First-principles data

## Li3Pt2Si (I41/amd)
r2SCAN meta-GGA results
density of states at the Fermi energy including spin-orbit interaction: 0.27 per eV per atom
cohesive energy including spin-orbit coupling: 4.00 eV per atom

## Pt9SrBa2 (R-3m)
r2SCAN meta-GGA results
density of states at the Fermi energy including spin-orbit interaction: 0.58 per eV per atom

## AlZnPt2Y (I-4m2)
r2SCAN meta-GGA results
density of states at the Fermi energy including spin-orbit interaction: 0.43 per eV per atom
cohesive energy including spin-orbit coupling: 4.91 eV per atom

## Ga3Pt4MgSr2 (P-4m2)
r2SCAN meta-GGA results
density of states at the Fermi energy including spin-orbit interaction: 0.41 per eV per atom